Calculated properties

With MACE-MPA-0 (machine-learned potential), we obtain for SnGeSi2O8 (#5) a volume of 17 Å³ per atom.
With DFT (PBEsol), we obtain for the hafnium titanium nitride Hf2TiN3 (#164) a volume of 11 Å³ per atom.